{"compound": "structurally reorganized variant of NH2- and NH-bearing amorphous Si3N4", "system": "one impact of a neutral 5 eV H atom, incident along the normal, on a line that passes 1.12 Å from N 4.2 Å below the top and 0.41 Å from Si 5.2 Å below the top, slab at 0 K", "method": "r2SCAN molecular dynamics", "remark": "not checked against measurements; one trajectory, not a mean; a learned potential made the glass", "exit angle of the reflected H (from the normal) [degrees]": 31, "scattering angle of the reflected H (from its incident direction) [degrees]": 149}